Calculated properties

DFT-r2SCAN predicts that Ta3GeC (space group Cmcm) has an energy of formation of -0.57 eV per atom.
DFT-r2SCAN predicts that Ti2NbMo2 (space group R-3m) has an energy of formation of -0.11 eV per atom.
DFT-r2SCAN predicts that LiWSbO6 (space group Pna2_1) has an energy of formation of -1.89 eV per atom.
r2SCAN+rVV10 gives CuCrAs2S6 (space group C2) an energy of formation of -0.28 eV per atom.
DFT-r2SCAN gives V4CrRu (space group P3m1) an energy of formation of -0.21 eV per atom.
PBE0 predicts that NaSrHf7O16 (space group P1) has an energy of formation of -3.37 eV per atom.
DFT-HSE06 predicts that MgZnSnO4 (space group P4_122) has an energy of formation of -1.99 eV per atom.
DFT-r2SCAN predicts that orthorhombic zinc silicon nitride has an energy of formation of -0.96 eV per atom.
DFT-r2SCAN predicts that Sr4CuGa3 (space group Pmm2) has an energy of formation of -0.36 eV per atom.
DFT-r2SCAN predicts that Nb2Mo2AlC3 (space group P63/mmc) has an energy of formation of -0.42 eV per atom.
DFT-r2SCAN gives Cu2ZnSnSeS3 (space group P1) an energy of formation of -0.55 eV per atom.
DFT-r2SCAN gives La3Cu3In (space group Cmcm) an energy of formation of -0.29 eV per atom.
DFT-r2SCAN gives In2AlN3 (space group Cmc21) an energy of formation of -0.60 eV per atom.
DFT-r2SCAN gives SrTi2O5 (space group Pmmn) an energy of formation of -3.39 eV per atom.
r2SCAN+rVV10 predicts that Cu2GeSe2S (space group Cmc2_1) has an energy of formation of -0.30 eV per atom.
r2SCAN+rVV10 gives Hf2SiPTe2 (space group P-4m2) an energy of formation of -0.91 eV per atom.